| compound | symmetry | theory | remark | result |
|---|---|---|---|---|
| Fe3Al2Si | P-3m1 | r²SCAN | - | elastic constant C13 70.30 GPa; elastic constant C33 388.4 GPa; elastic constant C44 80.79 GPa; largest local magnetic moment (spin contribution) 0.734 μB; VRH Poisson's ratio 0.249; polycrystalline longitudinal elastic wave velocity vl 7.031 km s⁻¹ |
| Na2LiAlI4 | I4/mmm | PBEsol | - | elastic constant C13 7.95 GPa; elastic constant C33 42.72 GPa; elastic constant C44 6.40 GPa; VRH Poisson's ratio 0.281; polycrystalline longitudinal elastic wave velocity vl 2.855 km s⁻¹; isotropic aggregate VS 1.574 km s⁻¹ |
| ScRh2Ag | P4/mmm | PBEsol | - | elastic constant C13 149.6 GPa; elastic constant C33 222.9 GPa; elastic constant C44 97.10 GPa; Drude plasma energy ħω_p averaged over directions 4.916 eV; in-plane Drude plasma frequency 5.170 eV; unscreened plasma frequency along c 4.365 eV |
| YNi2Zn | R-3m | HSE06 | - | elastic constant C13 54.47 GPa; elastic constant C33 124.0 GPa; elastic constant C44 29.49 GPa; VRH Poisson's ratio 0.321; polycrystalline longitudinal elastic wave velocity vl 4.557 km s⁻¹; isotropic aggregate VS 2.342 km s⁻¹ |
| GeSi13 | R3m | PBEsol | - | elastic constant C13 43.21 GPa; elastic constant C33 189.2 GPa; elastic constant C44 55.20 GPa; VRH Poisson's ratio 0.229; empirical-model Hv 9.194 GPa; polycrystalline longitudinal elastic wave velocity vl 8.212 km s⁻¹ |
| BaCu2 | P6/mmm | HSEsol | - | elastic constant C13 27.84 GPa; elastic constant C33 52.03 GPa; elastic constant C44 22.15 GPa; VRH Poisson's ratio 0.291; polycrystalline longitudinal elastic wave velocity vl 3.309 km s⁻¹; isotropic aggregate VS 1.798 km s⁻¹ |
| WVTiC3 | P-6 | HSE06 | - | elastic constant C13 116.7 GPa; elastic constant C33 834.6 GPa; elastic constant C44 124.2 GPa; largest local magnetic moment (spin contribution) 1.068 μB; VRH Poisson's ratio 0.241; polycrystalline longitudinal elastic wave velocity vl 7.771 km s⁻¹ |
| ZrCdCu | P-6m2 | PBEsol | - | elastic constant C13 67.47 GPa; elastic constant C33 170.9 GPa; elastic constant C44 30.03 GPa; Drude plasma energy ħω_p averaged over directions 4.473 eV; in-plane Drude plasma frequency 2.548 eV; unscreened plasma frequency along c 6.858 eV |
| CaAgAsO4 | I-4 | r²SCAN | - | elastic constant C13 48.11 GPa; elastic constant C33 44.44 GPa; elastic constant C44 4.82 GPa; VRH Poisson's ratio 0.445; polycrystalline longitudinal elastic wave velocity vl 3.870 km s⁻¹; isotropic aggregate VS 1.221 km s⁻¹ |
| CaZrBi2 | R-3m | HSE06 | - | elastic constant C13 39.75 GPa; elastic constant C33 80.41 GPa; elastic constant C44 41.88 GPa; VRH Poisson's ratio 0.265; polycrystalline longitudinal elastic wave velocity vl 3.475 km s⁻¹; isotropic aggregate VS 1.966 km s⁻¹ |
| Sr2MgS3 | P-3m1 | rev-vdW-DF2 | - | elastic constant C13 38.31 GPa; elastic constant C33 103.1 GPa; elastic constant C44 41.70 GPa; VRH Poisson's ratio 0.260; polycrystalline longitudinal elastic wave velocity vl 5.461 km s⁻¹; isotropic aggregate VS 3.109 km s⁻¹ |
| HgGa2Se2 | R-3m | PBEsol | doubtful: it relaxed to a cell whose proportions differ from the given one's by over 8% | elastic constant C13 8.11 GPa; elastic constant C33 20.14 GPa; elastic constant C44 4.10 GPa; VRH Poisson's ratio 0.277 |
| YCuMnGe2 | I-4m2 | HSE06 | - | elastic constant C13 59.62 GPa; elastic constant C33 154.5 GPa; elastic constant C44 53.97 GPa; largest local magnetic moment (spin contribution) 4.072 μB; VRH Poisson's ratio 0.255; polycrystalline longitudinal elastic wave velocity vl 4.915 km s⁻¹ |
| RuNiCu | I4mm | PBEsol | - | elastic constant C13 193.3 GPa; elastic constant C33 274.9 GPa; elastic constant C44 138.2 GPa; Drude plasma energy ħω_p averaged over directions 5.524 eV; in-plane Drude plasma frequency 5.905 eV; unscreened plasma frequency along c 4.669 eV |
| Ca2PCl | R-3m | PBEsol | - | elastic constant C13 21.90 GPa; elastic constant C33 56.12 GPa; elastic constant C44 21.07 GPa; VRH Poisson's ratio 0.248; polycrystalline longitudinal elastic wave velocity vl 5.337 km s⁻¹; isotropic aggregate VS 3.090 km s⁻¹ |
| Ti2PtNiGe2 | R3m | PBEsol | - | elastic constant C13 104.4 GPa; elastic constant C33 285.9 GPa; elastic constant C44 70.69 GPa; VRH Poisson's ratio 0.303; polycrystalline longitudinal elastic wave velocity vl 5.508 km s⁻¹; isotropic aggregate VS 2.927 km s⁻¹ |
| NbNi2 | P6/mmm | HSE06 | - | elastic constant C13 130.1 GPa; elastic constant C33 356.7 GPa; elastic constant C44 4.58 GPa; VRH Poisson's ratio 0.452; polycrystalline longitudinal elastic wave velocity vl 5.111 km s⁻¹; isotropic aggregate VS 1.519 km s⁻¹ |
| PbPtWO6 | P312 | LDA | - | elastic constant C13 80.96 GPa; elastic constant C33 99.19 GPa; elastic constant C44 45.84 GPa; VRH Poisson's ratio 0.333; polycrystalline longitudinal elastic wave velocity vl 4.221 km s⁻¹; isotropic aggregate VS 2.111 km s⁻¹ |
| NbMo3Se2Te6 | P3m1 | rVV10 | - | elastic constant C13 13.96 GPa; elastic constant C33 51.00 GPa; elastic constant C44 13.20 GPa; largest local magnetic moment (spin contribution) 0.317 μB; VRH Poisson's ratio 0.248 |
| CuCo5 | P-62m | r²SCAN | - | elastic constant C13 122.8 GPa; elastic constant C33 385.3 GPa; elastic constant C44 85.14 GPa; largest local magnetic moment (spin contribution) 1.851 μB; VRH Poisson's ratio 0.324; polycrystalline longitudinal elastic wave velocity vl 5.968 km s⁻¹ |
| Ni2AgGe | P4/mmm | PBEsol | - | elastic constant C13 169.8 GPa; elastic constant C33 185.4 GPa; elastic constant C44 91.16 GPa; VRH Poisson's ratio 0.397; polycrystalline longitudinal elastic wave velocity vl 4.804 km s⁻¹; isotropic aggregate VS 1.986 km s⁻¹ |
| HfZrPtS6 | P3m1 | rVV10 | - | elastic constant C13 15.30 GPa; elastic constant C33 41.69 GPa; elastic constant C44 12.94 GPa; VRH Poisson's ratio 0.236 |
| CdZn4S3Se2 | R3m | PBEsol | - | elastic constant C13 43.36 GPa; elastic constant C33 127.3 GPa; elastic constant C44 22.98 GPa; VRH Poisson's ratio 0.324; polycrystalline longitudinal elastic wave velocity vl 4.649 km s⁻¹; isotropic aggregate VS 2.372 km s⁻¹ |
| Mg2BeHgS4 | R3m | PBEsol | - | elastic constant C13 45.73 GPa; elastic constant C33 125.0 GPa; elastic constant C44 15.09 GPa; VRH Poisson's ratio 0.368; polycrystalline longitudinal elastic wave velocity vl 4.788 km s⁻¹; isotropic aggregate VS 2.186 km s⁻¹ |
| Al3P2N | I-4m2 | PBEsol | - | elastic constant C13 85.77 GPa; elastic constant C33 128.4 GPa; elastic constant C44 65.41 GPa; VRH Poisson's ratio 0.287; empirical-model Hv 8.145 GPa; polycrystalline longitudinal elastic wave velocity vl 8.271 km s⁻¹ |
| Ga2BP3 | P3m1 | PBEsol | - | elastic constant C13 48.35 GPa; elastic constant C33 240.1 GPa; elastic constant C44 59.79 GPa; VRH Poisson's ratio 0.232; empirical-model Hv 9.897 GPa; polycrystalline longitudinal elastic wave velocity vl 6.917 km s⁻¹ |
| Rb5CuSbAs | R3m | rev-vdW-DF2 | - | elastic constant C13 4.22 GPa; elastic constant C33 40.02 GPa; elastic constant C44 1.85 GPa; VRH Poisson's ratio 0.350 |
| CdZn5S4Se2 | P3m1 | PBEsol | - | elastic constant C13 43.57 GPa; elastic constant C33 130.8 GPa; elastic constant C44 23.66 GPa; VRH Poisson's ratio 0.322; polycrystalline longitudinal elastic wave velocity vl 4.755 km s⁻¹; isotropic aggregate VS 2.437 km s⁻¹ |
| Pb2AlNbO6 | P4/mmm | PBEsol | - | elastic constant C13 118.6 GPa; elastic constant C33 291.7 GPa; elastic constant C44 105.8 GPa; VRH Poisson's ratio 0.262; polycrystalline longitudinal elastic wave velocity vl 6.139 km s⁻¹; isotropic aggregate VS 3.484 km s⁻¹ |
| MgWRh2 | P4/mmm | PBEsol | - | elastic constant C13 127.4 GPa; elastic constant C33 221.7 GPa; elastic constant C44 124.9 GPa; VRH Poisson's ratio 0.260; polycrystalline longitudinal elastic wave velocity vl 5.189 km s⁻¹; isotropic aggregate VS 2.957 km s⁻¹ |
| In2Al3P4Sb | R3m | PBEsol | - | elastic constant C13 38.67 GPa; elastic constant C33 135.5 GPa; elastic constant C44 31.02 GPa; VRH Poisson's ratio 0.282; empirical-model Hv 5.384 GPa; polycrystalline longitudinal elastic wave velocity vl 5.522 km s⁻¹ |
| SrAl2C2 | P-3m1 | PBEsol | - | elastic constant C13 48.64 GPa; elastic constant C33 256.7 GPa; elastic constant C44 100.9 GPa; VRH Poisson's ratio 0.164; polycrystalline longitudinal elastic wave velocity vl 8.142 km s⁻¹; isotropic aggregate VS 5.162 km s⁻¹ |